Formula & Case & Functional & Remark & Desorption energy E$_{des}$ of the volatile product [eV] \\
\hline
α-cristobalite SiO$_2$(101) slab terminated by 4.9 single Si–OH groups per nm² of surface & etch step (*CH2)(*O)2SiF + HF(g) + NH3(g) → (*CH2)(*O)SiF2 + *OH + NH3(g) (HF breaking the Si-O back bond, with NH3 as the proton's relay; CH2 in place of one of the site's O neighbours), computational cell spanning 1.63 nm² in the surface plane & HSE06-D3(BJ)//r²SCAN+rVV10 with a ωB97M-V cluster correction & not checked against measurements; a better way to the gas may need less & 0.58 \\